Computed values

| formula | space group | system | measured | theory | result |
|---|---|---|---|---|---|
| Zn2NOF5 | P31m, no. 157 | - | - | HSE06+D3 | volume 13.6 A^3/atom |
| AlCo3Si5 | Imm2, no. 44 | - | - | DFT-r2SCAN | volumetric mass density 4.94 g cm⁻³; E_compound − E_competing phases 34 meV/atom; cohesion energy 4.95 eV atom⁻¹; electronic DOS g(E_F) 0.45 per eV per atom |
| tantalum oxytribromide | P21/m, no. 11 | - | - | DFT-PBEsol | G 7 GPa; elastic modulus (E) 18 GPa |
| BaRe2O8 | I-4 | - | - | DFT-HSE06 | computed bandgap energy 5.54 eV |
| SnPb3 | P63/mmc, no. 194 | - | - | anisotropic Eliashberg theory in PBEsol | T_c (aniso. Eliashberg) 5.7 K |
| double perovskite strontium aluminum tantalate | Fm-3m, no. 225 | wavelength: 589 | - | HSE06 with independent particles, at 589 nm | HSE06 refractive index at 589 nm (for photon energies below the direct gap) 1.98; refractive-index anisotropy Δn at 589 nm from the HSE06 electronic structure (when below the direct energy gap) 0.000 |
| wurtzite lithium fluoride | - | - | LiF (rocksalt, Fm-3m): bulk modulus 67.1 GPa (293 K) | DFT-r2SCAN | incompressibility 58 GPa |
| Al4GaAg | Cmcm, no. 63 | - | - | r2SCAN, for the best-conducting or the mean polarisation | E_pl of the lowest plasmon mode (best-conducting or average polarization) 15.01 eV |
| rock-salt nickel oxide | - | start: HSE06 | - | spin-polarised G0W0@HSE06 (with r2SCAN+U's spin-orbit coupling added) | G0W0(HSE06) quasiparticle gap including SOC 5.00 eV; splitting between majority- and minority-spin CBMs (HSE06-based G0W0, SOC included) 0.00 eV; separation between the CBM and the lowest empty d state in spin-orbit-corrected one-shot GW starting from HSE06 0.52 eV |
| WSiO5 | Cc, no. 9 | - | - | r2SCAN+U | volumetric mass density 5.26 g cm⁻³; E_compound − E_competing phases 34 meV/atom |
| Ga4CuSc | I4/mmm, no. 139 | - | - | DFT-PBEsol | volume 15.4 A^3/atom |
| MoTiB4 | Immm, no. 71 | - | - | DFT-r2SCAN | 58.4 nm reflectivity calculated with time-dependent DFT 36.3 %; 30.4 nm reflectivity calculated with time-dependent DFT 1.56 %; absorption length at 58.4 nm (TDDFT) 7.2 nm; absorption length at 30.4 nm (TDDFT) 10.4 nm |